Calculated properties

Q: What does ωB97M(2) with measured sublimation enthalpies give for the reaction MoCp(CO)2(NO)(g) + 11/3 O3(g) → Mo(s) + 7 CO2(g) + 5/2 H2(g) + 1/2 N2(g) (remark: the same calculation in ωB97M-V missed its lab check)?
A: The Δ_rH(298 K) is -32.36 eV.

Q: What does optB88-vdW//rev-vdW-DF2 give for Br atom adsorbed on the N/Ti-terminated (100) surface of TiN (remark: the same calculation in rev-vdW-DF2 missed its lab check)?
A: The surface binding energy of the adsorbate, E_b (negative if bound) is -3.55 eV and the E_form using HBr gas and H₂ gas as references is -1.93 eV.

Q: What does ωB97M-V/C-PCM//B3LYP-D4 give for the wet-etch step in which aqueous OH⁻ breaks the Si-Sn bond of the SiGeSn cluster model SiH₃-SnH₃ (3 additional explicit water molecules, 1 M etchant, associative mechanism) (remark: this method missed its lab check)?
A: The Δ‡G at 25 °C (greatest increase from the reactants or any preceding local minimum) is 44.7 kJ mol⁻¹ and the per-bond log10 TST rate (rate in s⁻¹) for 1 M etchant at T = 25 °C is 5.0.

Q: What does ωB97M-V//ωB97X-D3(BJ) give for the gas-phase fragmentation SnBrI₂⁺ → SnI₂⁺ + Br with rearrangement of the fragment ion (remark: not checked against measurements)?
A: The fragmentation energy at 0 K is 2.40 eV.

Q: What does RPBE give for the Σ33 (714)[112̄] symmetric tilt grain boundary in CsCl-type NiAl (remark: not checked against measurements)?
A: The grain boundary energy is 1.097 J m-2.

Q: What does scalar-relativistic r2SCAN give for a two-atom system of uncharged Ta and Ir in free space (lowest of the calculated electronic states)?
A: The highest occupied molecular orbital energy at a separation of 0.45 Å is -3.25 eV, the highest occupied molecular orbital energy at a separation of 0.5 Å is -4.15 eV, the highest occupied molecular orbital energy at a separation of 0.6 Å is -3.43 eV, the highest occupied molecular orbital energy at a separation of 0.7 Å is -3.69 eV, the highest occupied molecular orbital energy at a separation of 0.8 Å is -4.43 eV and the highest occupied molecular orbital energy at a separation of 0.9 Å is -4.62 eV.

Task: estimate the HSE result for In adatom on free-standing monolayer InSe.
Answer: most stable charge state for E_F at midgap 1 e, highest thermodynamically stable charge state 1 e and minimum stable charge state 0.00 e

Q: What does PBEsol (partly with r2SCAN force constants) + T-matrix and Boltzmann transport give for interstitial H in zinc-blende BP (F-43m) (charge -1, no free-carrier scattering, 1e20 defects/cm³) (remark: the same calculation in r2SCAN missed its lab check on dopants that give free carriers; from a small supercell, whose images affect the defect strongly)?
A: The κ_lat at 300 K with defect-induced IFC changes alone (defect mass set to zero) is 321 W/(m·K).

Q: What does r2SCAN+rVV10 give for the reaction Al* + F* + H2O(g) → Al(OH)* + HF(g) at a top Al atom (originally bonded to 3 O and 3 F) on surface-fluorinated α-Al₂O₃(0001), 15.3 F nm⁻² (surface area of 1.37 nm² per cell) (remark: not checked against measurements)?
A: The energy change on ligand uptake is 0.29 eV.

Task: estimate the GGA-PBEsol result for La3Pd4Ge4 (Immm) (r2SCAN structure, axes a < b < c).
Answer: average carrier speed at the Fermi level 4.05 ×10⁵ m/s

Q: What does PBEsol on rescaled r2SCAN geometries give for a free-standing 0.67 nm thick (010) film of NiSi (Pnma) (4 atomic layers, with 3.5 F atoms/nm² adsorbed in an ordered layer on the top face)?
A: The electronic density of states D(E_F) per atom of the conducting material is 0.370 states/(eV atom).

Q: What does ωB97M-V//ωB97X-D3(BJ) give for the unimolecular decomposition of the isolated Pt(CO)₃(NH₃) cation to Pt(CO)₃ + NH₃⁺ (remark: not checked against measurements)?
A: The fragmentation energy at 0 K is 2.92 eV.

Q: What does r²SCAN give for S substituting for Si at the coincidence interface of tetragonal MoSi2(110) with Ta-terminated WC-type TaN(0001) (one solute atom per 0.71 nm², matched at 4:9 surface cells, rotated by 0.1°, TaN strained by 2.8% and 2.5%) (remark: not checked against measurements; an idealized interface, with no sites tried inside the TaN)?
A: The segregation energy at the most stable site, relative to a substitutional site in bulk MoSi₂ (negative = favorable segregation) is -1.09 eV.

Q: What does LAK on r2SCAN geometries give for an O atom (bonded to 2 Ga and 1 Zn; 2.91 Å from the defect) at interstitial H (charge -1; as H on metal; nearest metals Ga at 1.6 Å, Ga at 2.6 Å, In at 2.7 Å, Zn at 2.9 Å and Ga at 3.0 Å) in glassy InGaZnO₄ (remark: such values missed their lab check; a learned potential made the glass; usually not the lowest form at this charge)?
A: The ¹⁷O quadrupole coupling constant (C_Q) is 4.83 MHz.

Q: What does transition-state theory on optB88-vdW//r2SCAN+rVV10 give for the reaction AlCl3 → AlCl2* + Cl* on bare W(110) slab (1.13 nm² supercell, gas pressure 10 Pa) (remark: r2SCAN+rVV10 missed its lab check on sticking probabilities; an upper limit; no saddle was found)?
A: The log10 of the net turnover frequency in s⁻¹ at 150 °C, neglecting competing reactions is 4.3, the log10 of the net turnover frequency in s⁻¹ at 250 °C, neglecting competing reactions is 4.3, the log10 of the net turnover frequency in s⁻¹ at 350 °C, neglecting competing reactions is 4.3 and the log10 of the net turnover frequency in s⁻¹ at 450 °C, neglecting competing reactions is 4.2.

Task: estimate the r2SCAN+rVV10 result for C on S's site beside C on S's site in the same plane in free-standing monolayer 2H-MoS2 (remark: such values missed their lab check).
Answer: trap level E_t − E_v (+/0) -0.28 eV, trap depth E_c − E_t (+/0) 2.05 eV, position of the +1/0 defect transition level relative to E_vac -6.44 eV, trap level E_t − E_v (0/−) 1.22 eV, trap depth E_c − E_t (0/−) 0.55 eV and position of the 0/-1 defect transition level relative to E_vac -4.94 eV

Q: What does HSE give for Tc replacing Ga in monoclinic gallium oxide (minimum-energy configuration at every charge state) (remark: not checked against measurements)?
A: The charge-state +1 relaxation volume, Fermi level pinned to the valence band edge is 3.5 Å³ and the relaxation volume ΔV_rel of the +1 charge state, Fermi energy at the conduction band edge is 10.9 Å³.

Q: What does r²SCAN give for Mg replacing Si in alpha-quartz silica (total magnetic moment 1 μB for q = -1 and 0 μB for q = -2) (remark: such energies were too low in their lab check)?
A: The E_em for electron capture at q = -1 (vertical, if radiative) is 3.47 eV, the vertical electron photoionization energy of the defect in charge state -2 is 4.81 eV, the photon energy of vertical emission on hole capture at charge -2, if radiative is 1.79 eV and the vertical optical ionization energy, hole to the valence band, initial charge state -1 is 3.14 eV.

Task: estimate the r2SCAN-D4//ωB97X-D3(BJ) result for the gas-phase ion-pair formation e⁻ + BH2(SMe) → BH(SMe)⁺ + H⁻ + e⁻ (remark: not checked against measurements).
Answer: thermochemical threshold at 0 K 10.83 eV

Q: What does r²SCAN give for an O atom (bonded to 2 In, 1 Ga and 1 Zn; 2.62 Å from the defect) at interstitial H (charge -1; as H on metal; nearest metals Zn at 1.7 Å, In at 1.9 Å, Zn at 2.3 Å, In at 2.7 Å and In at 3.3 Å) in non-crystalline In–Ga–Zn oxide with [In]:[Ga]:[Zn] = 3:1:1 (remark: such values missed their lab check; a learned potential made the glass; usually not the lowest form at this charge; includes a lasting rearrangement of the glass)?
A: The ¹⁷O quadrupole coupling constant (C_Q) is -3.26 MHz and the EFG asymmetry parameter η is 0.85.

Q: What does LC-ωPBE-D3(BJ)/SMD//B3LYP-D4 with no outer waters give for the aqueous conversion of [Sn(NH3)(OH)(H2O)3]⁺ (roughly square pyramidal, singlet) to [Sn(NH3)(OH)(H2O)]⁺ (trigonal pyramidal, singlet) (balanced by liquid water) (remark: not checked against measurements)?
A: The standard Gibbs free energy change at 25 °C is -16.8 kJ mol⁻¹.

Q: What does B2GP-PLYP-D3(BJ)//ωB97X-D3(BJ) give for the gas-phase ion-pair formation e⁻ + 1-C4F8 → C2F5⁺ + C2F3⁻ + e⁻ (parent molecule: octafluoro-1-butene) (remark: not checked against measurements)?
A: The thermochemical threshold at 0 K is 11.47 eV.

Q: What does r²SCAN give for interstitial H in the near-interface region of the Al₂O₃/GaN(0001) system (amorphous Al₂O₃ side of interface 1, 3.7 Å in, GaN Ga face (0001), bonds to 1 O when q = +1, to 1 Al when q = -1) (remark: one site in one model; a metastable level in HSE06; the same calculation in HSE06 missed its lab check)?
A: The thermodynamic charge-state transition energy (0/-1) from the valence band top of GaN is 0.54 eV.

Task: estimate the ωB97X-D3(BJ) result for gaseous Fe(C2Me2)(CO)3⁻ (doublet, anion of: (2-butyne)tricarbonyliron).
Answer: zero-point vibrational energy 3.007 eV

Task: estimate the optB88-vdW//rev-vdW-DF2 result for the reaction iPr-amd* → CH3CH(CH3)NCCH3* + CH3CH(CH3)N* on Al-terminated θ-CuAl2(001) (iPr-amd: N,N'-diisopropylacetamidinate) (remark: the same calculation in rev-vdW-DF2 missed its lab check).
Answer: reaction barrier measured from the adsorbed reactant 0.30 eV

Q: What does PBEsol on r2SCAN geometries give for the model's only O atom bonded to two Al in the amorphous Al2O3 in a stack of W/a-Al₂O₃/W junction with (110)-oriented electrodes (remark: atoms' shifts narrowly missed their lab check; one small model of the interface; the stack has a lower, rebuilt form; the shift's zero is unsure by a few tenths of an eV)?
A: The initial-state O 1s binding-energy shift (relative to the mean line 3 to 5.5 Å from the metal in the amorphous Al2O3) is -0.55 eV.

Q: What does ωB97M-V/SMD//B3LYP-D4 give for the cleavage of the Ga–P bond by HF in water for the Ga(OH)₂(H₂O)-PH₂ cluster model of GaP (no further explicit waters, etchant at 1 mol/L, a path on which the metal first binds the new group) (remark: this method missed its lab check; the metal has fewer neighbors than in many solids, so may react far more easily than its film; the metal may hold too few waters; ωB97M-V's barriers on metals are below measured ones)?
A: The Δ‡G at 25 °C (greatest increase from the reactants or any preceding local minimum) is 81.0 kJ mol⁻¹ and the per-bond log10 TST rate (rate in s⁻¹) for 1 M etchant at T = 25 °C is -1.4.

Task: estimate the ωB97M-V//ωB97X-D3(BJ) result for gaseous V(OH)3⁻ (anion of: trihydroxovanadium).
Answer: spin multiplicity of the lowest electronic state 4

Q: What does r²SCAN give for amorphous Ga-Zn-O (Ga:Zn = 1:1) containing one interstitial O₂ molecule (site next to a void, relaxing at q = 0 to triplet O₂ with one O–Zn bond of 2.39 Å and no metal bond on the other O) (remark: a learned potential made the glass; not checked against measurements, and a related check on crystals missed; one site in one model)?
A: The effective electron correlation energy (U) is 0.66 eV.

Task: estimate the r²SCAN result for wurtzite Al₀.₇₅Sc₀.₂₅N co-doped with Mg (4.17% of cation sites) and Hf (4.17% of cation sites) (cell and ions relaxed to zero stress, one Al₃₂Sc₁₂Hf₂Mg₂N₄₈ SQS cell, single ferroelectric domain) (remark: the same calculation in r2SCAN+rVV10 missed its lab check).
Answer: 33 component of the piezoelectric strain tensor d 17.2 pm/V, 31 component of the piezoelectric strain tensor d -6.3 pm/V, 15 component of the piezoelectric strain tensor d -2.6 pm/V and effective thin-film piezoelectric constant d33,f, clamped in plane, along c 10.10 pm/V

Task: estimate the GGA-PBEsol result for tetragonal (P42/nmc) Hf0.5Zr0.5O2 with Gd on 3.12% of the cation sites, Ga on 3.12% of the cation sites and compensating vacancies on 1.56% of the O sites (stress-free, one quasi-random Hf15Zr15GdGaO63 cell) (remark: the same calculation in r2SCAN+rVV10 missed its lab check; the tetragonal cell is distorted, and is tetragonal only on average).
Answer: one third of the trace of the static dielectric tensor at fixed strain 51.2, ε_min^S (static, smallest principal value) 20.3, middle eigenvalue of the static dielectric tensor at fixed strain 46.8 and highest principal static relative permittivity at constant strain 86.4

Task: estimate the r²SCAN result for an O vacancy near the interface of Al2O3 on Al0.25Ga0.75N(0001) (1.7 Å into the amorphous Al2O3 from interface 2, the N face, (000-1), of Al0.25Ga0.75N against Al2O3, at a site bonded to 3 Al) (remark: one site in one model; shallow levels aren't counted; the defect moves or rebonds away from this site; a lower structure may be missing).
Answer: stable defect charge at E_F − E_V = 0, with E_V that of Al₀.₂₅Ga₀.₇₅N 2 e and stable charge state for the Fermi level at the Al₀.₂₅Ga₀.₇₅N conduction band minimum 0.00 e